Relaxed structures from a DFT study of interstitial O near the interface of amorphous ZrO2 on amorphous Al2O3

They can include metastable forms and reference structures, such as a clean host or a free molecule. Learned potentials proposed many of the starting structures, and made any amorphous part.

A periodic cell (Al52O159Zr40, charge +1, net moment 1 μB), relaxed in HSE06:
251
Lattice="11 0 0 0 11 0 0 0 23.5601" pbc="T T T"
Al 1.437 1.746 0.018
Al 7.73 5.641 0.022
O 0.736 4.539 0.188
Zr 10.997 6.554 0.268
Zr 1.058 9.54 0.407
O 2.246 0.219 0.522
Zr 4.705 2.312 0.489
O 3.903 5.441 0.515
O 9.619 3.045 0.619
O 6.94 7.141 0.566
Zr 8.113 1.752 0.788
Zr 7.893 8.85 1.039
O 9.833 8.147 1.081
Zr 4.408 10.054 1.07
O 8.494 10.88 1.33
O 1.308 7.671 1.506
O 4.308 7.798 1.476
O 7.421 4.945 1.646
O 0.933 2.026 1.714
O 6.207 9.797 1.782
O 4.277 1.076 2.001
Zr 5.406 5.808 1.966
O 5.017 3.672 2.058
O 10.152 5.739 2.138
Zr 10.994 3.825 2.264
O 0.538 10.001 2.324
O 6.891 1.593 2.49
O 3.137 9.847 2.643
Zr 2.042 0.632 2.797
Zr 10.635 8.179 3.017
O 1.615 4.379 3.133
O 8.419 8.982 3.108
Zr 2.94 7.905 3.287
Zr 8.327 5.346 3.438
O 3.922 6.138 3.4
O 6.673 6.704 3.405
Zr 7.393 10.792 3.416
Zr 5.194 2.362 3.63
O 9.513 3.604 3.668
O 1.201 7.132 4.02
O 9.042 0.723 4.184
O 3.322 1.561 4.157
O 6.97 3.913 4.234
O 9.418 7.007 4.359
O 0.98 0.785 4.487
O 6.087 9.608 4.496
O 4.454 3.891 4.736
Zr 2.731 4.947 4.655
Zr 7.505 7.978 4.878
O 10.925 9.026 4.929
Zr 8.361 2.492 5.047
O 6.502 1.433 5.086
O 3.494 8.438 5.12
Zr 10.403 10.855 5.522
O 1.841 3.381 5.675
O 7.586 5.982 5.683
O 8.527 9.645 5.676
Zr 2.361 1.397 6
Zr 5.897 4.755 5.998
Zr 0.022 7.157 5.962
O 1.686 5.907 6.175
Zr 4.817 9.46 6.173
O 10.042 1.933 6.278
O 10.286 5.213 6.306
O 4.176 0.426 6.374
O 4.218 5.907 6.469
O 7.774 3.491 6.704
O 6.54 8.329 6.657
O 1.319 10.854 6.761
O 4.952 3.264 7.204
Zr 0.796 4.134 7.238
O 1.15 8.085 7.415
Zr 5.785 1.416 7.5
Zr 8.569 5.277 7.511
O 7.815 0.814 7.629
Zr 7.86 9.699 7.577
O 9.966 10.476 7.587
Zr 2.932 6.894 7.687
O 9.407 7.319 7.658
O 1.653 2.309 7.929
O 6.493 5.317 7.961
O 3.811 8.73 7.973
O 5.872 10.351 7.959
Zr 9.601 1.601 8.251
O 10.084 3.717 8.416
Zr 0.797 9.874 8.435
O 1.606 5.454 8.556
O 4.136 1.042 9.011
Zr 5.177 4.25 9.02
O 6.265 2.453 9.226
O 4.145 6.061 9.435
O 0.06 0.729 9.52
O 8.674 5.559 9.539
O 8.458 9.27 9.473
Zr 4.378 10.041 9.555
Zr 2.291 1.787 9.813
O 3.296 3.636 9.752
Zr 9.56 7.422 9.836
O 2.264 10.443 9.772
O 0.141 8.701 10.03
O 9.008 2.164 10.111
O 5.818 8.494 10.188
O 2.354 7.383 10.328
Zr 2.201 5.295 10.485
O 0.926 3.655 10.634
Zr 9.647 4.042 10.597
O 5.883 10.932 10.751
Zr 5.588 1.882 11.048
O 10.73 6.007 11.046
O 5.611 4.051 11.058
Zr 4.495 7.278 11.086
Zr 7.366 9.587 11.153
Zr 10.243 0.838 11.451
O 3.694 1.624 11.494
O 8.517 7.768 11.497
O 3.703 9.127 11.455
Zr 1.603 8.932 11.566
O 1.313 1.398 11.783
O 8.293 0.317 11.893
O 8.254 4.458 12.114
O 10.215 2.736 12.245
O 3.301 5.889 12.213
O 6.195 6.572 12.242
Al 6.532 4.825 12.267
O 0 10.084 12.297
Al 0.927 3.141 12.366
Al 10.836 6.235 12.817
Al 2.754 1.186 12.949
O 6.486 2.072 12.869
Al 7.704 7.293 13.043
O 1.159 7.434 12.995
O 7.23 9.059 13.122
O 0.76 4.761 13.192
Al 8.143 1.337 13.444
O 2.147 10.443 13.468
O 2.221 2.85 13.588
O 9.196 6.25 13.643
O 4.265 0.643 13.844
O 9.853 0.742 13.821
Al 2.725 6.562 13.795
O 6.621 4.555 14.025
Al 8.422 4.524 14.082
O 3.539 8.125 14.126
Al 0.331 10.645 14.062
Al 5.662 1.529 14.352
O 8.661 2.802 14.415
Al 3.667 9.983 14.44
O 7.077 0.472 14.678
O 4.415 5.856 14.707
Al 6.966 9.707 14.73
Al 1.52 4.053 14.832
O 6.923 7.204 14.801
Al 5.114 7.517 14.85
O 0.851 1.158 15.104
Al 10.222 2.09 15.061
O 5.302 9.362 15.072
O 1.928 5.798 15.245
Al 5.423 4.573 15.298
O 10.762 9.649 15.415
O 10.827 3.799 15.47
O 5.235 2.759 15.585
O 8.418 5.159 15.949
O 8.19 9.138 15.868
O 3.148 10.83 15.987
Al 8.229 7.26 16.056
Al 2.165 1.352 16.22
O 2.367 3.173 16.196
O 9.978 7.046 16.34
O 9.634 1.208 16.484
Al 10.195 5.128 16.577
Al 9.244 10.427 16.552
Al 10.951 8.474 16.703
O 4.989 7.377 16.757
Al 2.087 6.24 16.975
O 5.825 4.816 17.074
O 3.738 7.498 17.078
Al 5.486 2.522 17.385
O 1.458 7.905 17.424
O 7.242 2.844 17.541
Al 7.63 4.628 17.499
O 0.618 5.482 17.546
Al 3.995 10.631 17.505
O 7.885 0.043 17.712
Al 8.51 1.668 17.71
O 7.514 7.063 17.725
O 5.28 0.84 17.791
O 10.244 9.71 17.846
O 2.521 1.496 17.953
Al 2.521 3.393 17.975
O 3.138 5.243 18.012
O 5.221 9.485 18.042
O 9.523 4.307 18.098
Al 6.024 7.967 18.329
O 2.647 10.139 18.546
O 4.314 3.238 18.594
Al 4.831 5.073 18.617
Al 6.49 10.617 18.674
Al 1.96 8.627 18.963
O 1.134 3.57 19.095
Al 0.114 5.068 19.229
O 9.106 1.947 19.313
O 7.579 4.979 19.285
O 5.322 6.673 19.298
Al 8.083 6.674 19.444
O 7.137 8.996 19.409
Al 10.561 10.397 19.462
Al 2.442 0.593 19.604
O 9.784 6.655 19.68
O 0.645 0.736 19.824
Al 8.812 3.703 19.758
O 0.503 8.969 19.913
O 1.114 6.224 20.23
O 6.545 0.51 20.269
O 2.934 7.985 20.258
O 5.219 4.522 20.417
O 2.579 2.113 20.533
Al 0.789 2.466 20.466
O 9.212 10.628 20.545
Al 3.854 3.296 20.631
Al 8.158 1.217 20.69
O 10.31 4.001 20.744
Al 10.951 7.49 20.679
O 3.61 10.749 20.806
O 7.753 2.974 20.979
O 7.276 7.09 20.994
Al 5.745 6.135 21.106
Al 2.656 6.367 21.099
Al 7.104 8.842 21.177
O 2.902 4.601 21.426
Al 3.853 9.005 21.397
Al 5.165 0.377 21.473
O 4.968 2.312 21.62
O 5.54 9.452 21.647
Al 6.345 3.487 21.795
O 4.364 6.991 21.895
O 0.441 2.388 22.247
Al 9.335 10.521 22.319
O 6.497 5.117 22.437
O 10.945 7.925 22.357
O 8.409 1.003 22.453
O 8.156 9.242 22.549
Al 10.334 3.817 22.678
O 2.023 6.463 22.824
O 9.386 5.421 22.963
O 10.896 10.687 22.97
O 3.12 8.95 23.088
Al 2.518 4.646 23.209
O 5.072 0.411 23.25
O 6.598 2.766 23.465
O 2.845 2.894 23.511
Al 3.551 7.158 23.545

A periodic cell (Al52O159Zr40, charge +1, net moment 1 μB), relaxed in HSE06:
251
Lattice="11 0 0 0 11 0 0 0 23.5601" pbc="T T T"
Al 1.441 1.751 0.021
Al 7.734 5.644 0.024
O 0.74 4.544 0.19
Zr 0.001 6.559 0.27
Zr 1.062 9.545 0.411
O 2.251 0.224 0.524
Zr 4.708 2.318 0.492
O 3.907 5.447 0.518
O 9.623 3.05 0.621
O 6.944 7.145 0.569
Zr 8.116 1.758 0.791
Zr 7.898 8.853 1.041
O 9.837 8.151 1.084
Zr 4.412 10.059 1.072
O 8.496 10.885 1.336
O 1.311 7.676 1.509
O 4.312 7.803 1.478
O 7.425 4.95 1.649
O 0.936 2.031 1.716
O 6.211 9.801 1.783
O 4.282 1.082 2.004
Zr 5.41 5.813 1.969
O 5.021 3.678 2.062
O 10.157 5.744 2.142
Zr 10.997 3.829 2.267
O 0.541 10.006 2.327
O 6.897 1.6 2.498
O 3.14 9.852 2.644
Zr 2.046 0.638 2.8
Zr 10.641 8.182 3.02
O 1.619 4.383 3.135
O 8.423 8.986 3.111
Zr 2.945 7.91 3.289
Zr 8.331 5.351 3.442
O 3.926 6.144 3.402
O 6.677 6.709 3.409
Zr 7.397 10.795 3.414
Zr 5.197 2.369 3.635
O 9.516 3.608 3.67
O 1.207 7.134 4.023
O 9.041 0.725 4.193
O 3.325 1.567 4.16
O 6.974 3.92 4.238
O 9.423 7.012 4.362
O 0.983 0.79 4.489
O 6.095 9.618 4.501
O 4.457 3.899 4.738
Zr 2.732 4.954 4.657
Zr 7.511 7.983 4.883
O 10.933 9.03 4.93
O 6.5 1.447 5.1
Zr 8.365 2.497 5.052
O 3.499 8.446 5.12
Zr 10.408 10.858 5.527
O 1.846 3.387 5.678
O 7.591 5.988 5.687
O 8.538 9.64 5.684
Zr 2.364 1.403 6.003
Zr 5.9 4.763 6.001
Zr 0.026 7.162 5.967
O 1.69 5.912 6.18
Zr 4.821 9.466 6.176
O 10.049 1.94 6.281
O 10.291 5.216 6.307
O 4.178 0.431 6.378
O 4.223 5.916 6.473
O 7.779 3.496 6.709
O 6.543 8.335 6.66
O 1.322 10.859 6.764
O 4.955 3.272 7.207
Zr 0.801 4.139 7.241
O 1.155 8.091 7.419
Zr 5.792 1.424 7.496
Zr 8.574 5.282 7.514
O 7.821 0.819 7.628
Zr 7.864 9.706 7.581
O 9.971 10.482 7.591
Zr 2.936 6.9 7.691
O 9.416 7.321 7.662
O 1.658 2.314 7.931
O 6.498 5.323 7.963
O 3.816 8.737 7.976
O 5.877 10.359 7.96
Zr 9.606 1.606 8.253
O 10.089 3.723 8.42
Zr 0.802 9.88 8.439
O 1.61 5.46 8.56
O 4.142 1.05 9.016
Zr 5.182 4.255 9.022
O 6.271 2.459 9.225
O 4.15 6.067 9.438
O 0.066 0.735 9.523
O 8.678 5.564 9.543
O 8.462 9.273 9.474
Zr 4.383 10.049 9.557
Zr 2.296 1.792 9.816
O 3.301 3.642 9.756
Zr 9.565 7.426 9.839
O 2.269 10.45 9.774
O 0.146 8.707 10.033
O 9.013 2.169 10.113
O 5.823 8.5 10.19
O 2.359 7.389 10.329
Zr 2.206 5.3 10.488
O 0.931 3.66 10.637
Zr 9.652 4.047 10.6
O 5.888 10.937 10.754
Zr 5.592 1.887 11.047
O 10.735 6.012 11.049
O 5.617 4.056 11.06
Zr 4.5 7.284 11.088
Zr 7.371 9.592 11.155
Zr 10.249 0.843 11.454
O 3.699 1.63 11.497
O 8.523 7.773 11.5
O 3.708 9.133 11.457
Zr 1.609 8.937 11.569
O 1.318 1.403 11.786
O 8.299 0.321 11.895
O 8.259 4.463 12.116
O 10.22 2.741 12.247
O 3.306 5.895 12.216
O 6.2 6.577 12.243
Al 6.537 4.83 12.269
O 0.005 10.089 12.299
Al 0.932 3.146 12.369
Al 10.841 6.24 12.819
O 6.491 2.076 12.869
Al 2.759 1.191 12.952
Al 7.708 7.298 13.045
O 1.164 7.44 12.997
O 7.234 9.064 13.125
O 0.765 4.766 13.195
Al 8.147 1.342 13.445
O 2.152 10.448 13.47
O 2.226 2.855 13.591
O 9.201 6.255 13.646
O 4.269 0.649 13.847
O 9.857 0.747 13.823
Al 2.73 6.567 13.798
O 6.625 4.56 14.027
Al 8.427 4.529 14.085
O 3.543 8.13 14.129
Al 0.335 10.65 14.064
Al 5.667 1.534 14.353
O 8.665 2.807 14.417
Al 3.671 9.988 14.443
O 7.082 0.477 14.68
O 4.42 5.861 14.709
Al 6.97 9.712 14.732
Al 1.525 4.059 14.834
O 6.927 7.208 14.803
Al 5.118 7.522 14.852
O 0.855 1.163 15.107
Al 10.226 2.095 15.063
O 5.307 9.367 15.074
O 1.932 5.803 15.248
Al 5.428 4.578 15.3
O 10.766 9.654 15.417
O 10.831 3.804 15.471
O 5.24 2.764 15.587
O 8.194 9.143 15.87
O 8.423 5.163 15.951
O 3.151 10.835 15.99
Al 8.233 7.265 16.058
Al 2.169 1.357 16.223
O 2.371 3.178 16.198
O 9.982 7.051 16.343
O 9.638 1.214 16.487
Al 10.2 5.133 16.58
Al 9.248 10.431 16.555
Al 10.956 8.479 16.705
O 4.994 7.383 16.759
Al 2.092 6.246 16.977
O 5.829 4.821 17.076
O 3.742 7.502 17.08
Al 5.49 2.527 17.387
O 1.462 7.91 17.427
O 7.246 2.849 17.543
Al 7.635 4.632 17.502
O 0.622 5.486 17.548
Al 3.999 10.636 17.508
O 7.889 0.048 17.714
Al 8.514 1.673 17.712
O 7.518 7.068 17.727
O 5.284 0.845 17.793
O 10.249 9.715 17.849
O 2.525 1.5 17.956
Al 2.525 3.397 17.978
O 3.142 5.248 18.014
O 5.225 9.491 18.046
O 9.527 4.311 18.1
Al 6.028 7.972 18.332
O 2.651 10.144 18.549
O 4.318 3.243 18.597
Al 4.835 5.078 18.62
Al 6.494 10.622 18.676
Al 1.964 8.633 18.966
O 1.138 3.575 19.097
Al 0.118 5.072 19.231
O 9.11 1.953 19.316
O 7.583 4.984 19.288
O 5.327 6.678 19.3
Al 8.086 6.679 19.446
O 7.141 9.001 19.411
Al 10.565 10.402 19.464
Al 2.446 0.598 19.607
O 9.788 6.66 19.682
O 0.649 0.742 19.826
Al 8.816 3.708 19.76
O 0.506 8.974 19.916
O 1.118 6.229 20.233
O 6.549 0.515 20.272
O 2.938 7.99 20.261
O 5.223 4.527 20.42
O 2.583 2.118 20.535
Al 0.793 2.471 20.469
O 9.216 10.633 20.548
Al 3.859 3.301 20.634
Al 8.161 1.222 20.694
O 10.314 4.006 20.747
Al 10.954 7.495 20.681
O 3.614 10.754 20.809
O 7.758 2.98 20.983
O 7.28 7.095 20.997
Al 5.749 6.139 21.109
Al 2.66 6.372 21.102
Al 7.107 8.847 21.18
O 2.906 4.606 21.429
Al 3.857 9.01 21.399
Al 5.169 0.382 21.475
O 4.972 2.317 21.623
O 5.544 9.457 21.65
Al 6.349 3.492 21.798
O 4.367 6.996 21.898
O 0.444 2.393 22.25
Al 9.339 10.526 22.322
O 6.5 5.122 22.44
O 10.947 7.928 22.359
O 8.413 1.007 22.457
O 8.16 9.247 22.552
Al 10.338 3.822 22.681
O 2.026 6.468 22.826
O 9.39 5.426 22.966
O 10.9 10.691 22.973
O 3.124 8.955 23.09
Al 2.522 4.651 23.211
O 5.077 0.417 23.253
O 6.601 2.771 23.469
O 2.848 2.899 23.514
Al 3.555 7.163 23.548

A periodic cell (Al52O159Zr40), relaxed in HSE06:
251
Lattice="11 0 0 0 11 0 0 0 23.5601" pbc="T T T"
Al 3.269 7.149 0.103
O 0.695 4.512 0.169
Zr 0.002 6.552 0.191
Zr 4.623 2.245 0.433
Zr 1.073 9.478 0.392
O 9.594 3.064 0.54
O 2.267 0.158 0.584
O 3.72 5.432 0.579
O 6.986 7.228 0.571
Zr 8.117 1.754 0.796
Zr 7.979 8.89 1.046
O 10.022 8.251 1.056
Zr 4.442 9.992 1.071
O 1.603 7.573 1.299
O 8.551 10.898 1.393
O 4.336 7.786 1.452
O 7.434 5.005 1.576
O 0.85 1.956 1.686
O 6.273 9.808 1.756
Zr 5.361 5.803 1.88
O 4.326 1.06 1.993
O 5.01 3.655 1.998
O 10.218 5.839 2.117
Zr 0.001 3.814 2.184
O 0.688 9.838 2.373
O 6.953 1.597 2.566
O 3.265 9.858 2.713
Zr 2.061 0.598 2.773
O 1.594 4.32 3.124
Zr 10.622 8.078 3.054
O 8.459 8.93 3.102
Zr 2.962 7.911 3.271
Zr 8.286 5.338 3.368
O 3.921 6.129 3.375
O 6.64 6.68 3.398
Zr 7.419 10.771 3.43
Zr 5.191 2.377 3.585
O 9.488 3.604 3.576
O 1.225 7.104 3.937
O 3.298 1.587 4.117
O 9.058 0.719 4.188
O 6.962 3.926 4.207
O 9.39 6.96 4.378
O 0.981 0.74 4.471
O 6.071 9.583 4.468
Zr 2.703 4.958 4.623
O 4.441 3.9 4.705
Zr 7.474 7.946 4.873
Zr 8.355 2.497 5.007
O 10.89 8.973 4.958
O 6.488 1.458 5.13
O 3.477 8.385 5.151
Zr 10.397 10.837 5.523
O 1.845 3.391 5.68
O 7.543 5.993 5.718
O 8.485 9.66 5.65
Zr 2.342 1.399 5.968
Zr 5.877 4.746 5.987
Zr 10.958 7.152 6.037
Zr 4.798 9.458 6.149
O 1.655 5.923 6.158
O 4.152 0.423 6.315
O 10.018 1.927 6.269
O 10.261 5.186 6.302
O 4.203 5.893 6.474
O 7.764 3.491 6.678
O 6.522 8.334 6.652
O 1.291 10.867 6.77
O 4.922 3.27 7.197
Zr 0.788 4.143 7.24
O 1.141 8.095 7.431
Zr 5.762 1.424 7.459
Zr 8.547 5.265 7.517
O 9.437 7.303 7.646
Zr 7.827 9.722 7.567
O 9.933 10.467 7.579
O 7.793 0.825 7.658
Zr 2.922 6.904 7.662
O 1.603 2.318 7.925
O 5.839 10.365 7.922
O 6.479 5.294 7.972
O 3.799 8.737 7.966
Zr 9.58 1.62 8.251
O 10.058 3.733 8.418
Zr 0.761 9.878 8.442
O 1.605 5.469 8.549
O 4.05 1.026 8.926
Zr 5.15 4.248 9.024
O 6.207 2.441 9.221
O 0.016 0.73 9.518
O 8.648 5.585 9.549
O 4.134 6.074 9.459
O 8.395 9.256 9.465
Zr 4.343 10.052 9.537
Zr 2.29 1.787 9.784
O 3.268 3.644 9.758
O 2.224 10.442 9.776
Zr 9.506 7.446 9.89
O 0.097 8.711 10.034
O 8.987 2.192 10.119
O 5.789 8.519 10.186
O 2.327 7.398 10.345
Zr 2.203 5.328 10.491
O 0.881 3.736 10.645
Zr 9.638 4.072 10.619
O 5.868 10.967 10.683
Zr 5.615 1.901 11.083
O 5.62 4.051 11.064
O 10.66 6.074 11.096
Zr 4.487 7.305 11.114
Zr 7.318 9.621 11.172
O 3.679 9.157 11.441
Zr 10.223 0.869 11.458
O 3.713 1.619 11.464
O 8.485 7.86 11.567
Zr 1.581 8.956 11.569
O 1.314 1.444 11.749
O 8.268 0.329 11.909
O 8.259 4.466 12.132
O 3.299 5.909 12.233
O 6.199 6.574 12.199
O 10.213 2.752 12.251
Al 6.541 4.842 12.27
O 10.98 10.119 12.291
Al 0.918 3.186 12.367
Al 2.75 1.22 12.921
O 6.491 2.081 12.905
Al 10.813 6.287 12.866
O 1.169 7.477 13.019
Al 7.607 7.351 13.083
O 7.021 9.11 13.148
O 0.721 4.794 13.211
O 2.127 10.467 13.427
Al 8.13 1.328 13.488
O 2.235 2.894 13.557
O 9.138 6.314 13.666
O 4.276 0.631 13.8
O 9.842 0.761 13.828
Al 2.783 6.606 13.827
O 6.61 4.611 14.032
Al 8.41 4.547 14.121
O 3.646 8.187 14.096
Al 0.321 10.678 14.065
Al 5.652 1.519 14.374
O 8.653 2.814 14.425
Al 3.618 10.018 14.418
O 7.053 0.447 14.706
Al 1.534 4.103 14.841
O 4.4 5.893 14.769
O 6.846 7.32 14.845
Al 6.879 9.669 14.825
O 0.86 1.197 15.079
Al 10.23 2.123 15.063
O 1.94 5.851 15.249
Al 5.009 7.553 15.175
Al 5.418 4.596 15.32
O 5.202 9.493 15.433
O 10.742 9.676 15.406
O 10.84 3.82 15.479
O 5.245 2.777 15.562
O 8.436 5.162 15.932
O 8.175 9.152 15.915
O 3.096 10.852 15.937
Al 8.228 7.236 16.048
Al 2.174 1.374 16.229
O 2.399 3.214 16.171
O 9.986 7.055 16.323
O 9.647 1.236 16.488
Al 10.236 5.163 16.595
Al 9.248 10.452 16.562
Al 10.941 8.488 16.694
Al 2.197 6.328 16.998
O 5.043 7.238 16.956
O 3.67 7.715 16.973
O 5.826 4.731 17.104
Al 4.218 10.274 17.197
Al 5.514 2.562 17.363
O 1.428 7.94 17.407
O 0.689 5.49 17.542
O 5.271 0.804 17.608
O 7.276 2.88 17.616
Al 7.649 4.78 17.566
Al 8.577 1.739 17.748
O 7.524 6.859 17.674
O 7.951 0.091 17.785
O 10.246 9.717 17.838
O 2.423 1.571 17.941
Al 2.498 3.433 17.969
O 3.173 5.245 18.049
O 9.537 4.382 18.117
O 5.468 9.454 18.202
Al 6.095 7.838 18.367
O 2.872 10.115 18.404
O 4.327 3.207 18.614
Al 4.859 5.077 18.638
Al 6.453 10.835 18.591
Al 2.112 8.645 18.874
O 1.132 3.582 19.148
Al 0.115 5.092 19.239
O 9.169 2.006 19.358
O 7.613 5.036 19.384
O 5.387 6.619 19.443
Al 10.639 10.374 19.434
Al 2.578 0.54 19.467
Al 8.084 6.765 19.616
O 7.407 8.499 19.558
O 9.805 6.754 19.737
O 0.759 0.668 19.767
Al 8.808 3.76 19.804
O 0.653 9 19.855
O 6.601 0.481 20.247
O 1.152 6.237 20.186
O 3.02 7.934 20.19
Al 0.911 2.357 20.412
O 2.667 2.022 20.491
O 5.291 4.442 20.456
Al 3.913 3.231 20.578
Al 0.056 7.553 20.642
O 9.335 10.668 20.558
Al 8.221 1.216 20.708
O 10.249 4.171 20.766
O 3.677 10.652 20.757
O 7.787 2.969 21.048
Al 2.696 6.319 21.046
Al 5.694 6.06 21.227
Al 7.173 8.66 21.318
O 2.951 4.537 21.384
O 7.311 6.884 21.367
Al 3.913 8.9 21.396
Al 5.194 0.294 21.454
O 4.99 2.228 21.608
O 5.618 9.378 21.644
Al 6.334 3.428 21.832
O 4.298 6.958 21.967
O 0.417 2.402 22.144
O 0.04 8.062 22.335
Al 9.459 10.551 22.319
O 8.422 0.956 22.475
Al 10.313 3.839 22.595
O 6.307 5.012 22.629
O 8.301 9.237 22.565
O 1.922 6.362 22.693
O 9.382 5.49 22.963
Al 2.468 4.561 23.148
O 3.083 8.937 23.066
O 10.992 10.903 23.059
O 5.028 0.335 23.226
Al 1.262 1.564 23.518
O 6.56 2.643 23.487
O 2.747 2.792 23.475
Al 7.687 5.743 23.464
